DFT results

Calculations on a surface Al atom (bonded to 3 O, and to N of the adsorbate; 0.4 Å above the adsorbate-free surface's top heavy atom) beside intact adsorbed SiH2(NMe2)2 on bare α-Al2O3 (0001) substrate (adsorbed at an areal density of 0.73/nm²) with r²SCAN+rVV10 (remark: partly dissociated, with a bond stretched by over 18%; a bond of the surface opens) yield a shortest bond length Al-O of 1.70 Å, a longest bond length Al-O of 1.85 Å and a bond length Al-N (to the adsorbate) of 1.87 Å.